Simulation summary

formula	system	theory	remark	anisotropic ¹⁹³Ir hyperfine constant b (A∥ = a + 2b) [MHz]
beta-silicon nitride	Ir incorporated on the Si sublattice, charge -2, spin 1/2, about C1 symmetry, nucleus: Ir with 5 N at 2.01 to 2.43 Å, part of the defect and with the most spin	DD-PBE0 on HSE06 geometries	transition-metal guests' couplings missed their lab check; the ground state is unsure; the orbital term is left out, and may be large; the isotropic part lacks core polarization	25.5